Calculated properties

cubic ZrPtPb in F-43m
functional: GGA-PBEsol
calculated lowest direct bandgap: 1.548 eV

orthorhombic Nb2Cu in Fmmm
functional: r²SCAN
lowest zone-center optical phonon frequency (negative if imaginary): 118.5 cm-1

tetragonal Cs5AuSOSe in P4mm
functional: r2SCAN+D4
remark: doubtful
hole effective mass (harmonic mean over directions): 2.195 m_0

orthorhombic Cs4Mg2Cd2As3P in Fmm2
functional: GGA-PBEsol
calculated bandgap: 0.7 eV